r²SCAN+rVV10 predicts that one Ti atom on free-standing pristine graphene, at 2% biaxial tension (where it lands) (remark: this method missed its lab check) has a distance from the sheet's mid-plane of 1.83 Å.
r²SCAN+rVV10 gives one Cu atom on a free-standing 1H-MoS2 monolayer with an S tetravacancy, two adjacent sites vacant in both the top and bottom faces (where it lands) (remark: this method missed its lab check) a distance from the sheet's mid-plane of 1.86 Å.
r²SCAN+rVV10 predicts that one Ti adatom on free-standing monolayer 1H-MoS2 with three vacant S columns around one ring (where it lands) (remark: this method missed its lab check) has a distance from the sheet's mid-plane of 1.63 Å.
rev-vdW-DF2 predicts that one Sr atom on substrate-free monolayer 1H-TaS2 with one vacant Ta site (at its deepest site) has a distance from the sheet's mid-plane of 3.23 Å, a Bader effective charge of Sr, positive for electron loss of 1.50 e, a Hirshfeld moment on Sr of 0.00 μ_B, a total magnetisation of 0 μ_B and a nearest-neighbour Sr–S distance of 2.72 Å.
r²SCAN+rVV10 predicts that one Ni atom on substrate-free monolayer 1H-MoTe2 with one vacant Mo site (where it lands) (remark: this method missed its lab check) has a distance from the sheet's mid-plane of 0.20 Å.
r²SCAN+rVV10 gives a single Sr atom on free-standing graphene with a 3-atom vacancy cluster (trivacancy) (at the transition state for passing through) (remark: the saddle is unconfirmed) a distance from the sheet's mid-plane of 0.21 Å, a Bader effective charge of Sr, positive for electron loss of 1.43 e, a Hirshfeld moment on Sr of 0.10 μ_B, a total magnetisation of 2 μ_B, a nearest-neighbour Sr–C distance of 2.21 Å and an E_def(sheet) of 2.80 eV.
r²SCAN+rVV10 predicts that isolated Ir atom on free-standing monolayer 1H-MoS2 with one Nb-for-Mo substitution (at the transition state for passing through) has a distance from the sheet's mid-plane of 0.37 Å, a Bader effective charge of Ir, positive for electron loss of -0.03 e, a Hirshfeld moment on Ir of 0.00 μ_B, a total magnetisation of 0 μ_B, a nearest-neighbour Ir–S distance of 2.25 Å and a nearest-neighbour Ir–Mo distance of 2.35 Å.
rev-vdW-DF2 predicts that single Ir atom on freestanding pristine monolayer NbS2 in the 1H phase (where it lands) (remark: the same calculation in r2SCAN+rVV10 missed its lab check) has a distance from the sheet's mid-plane of 1.71 Å.